Calculated properties

compound, space group, functional, formation energy [eV/atom]
Cl4NaOOs, C2/m, rev-vdW-DF2, -1.1